Simulation summary

alpha-trilithium hexafluoroaluminate by r2SCAN0 → volume 9.2 Å³/atom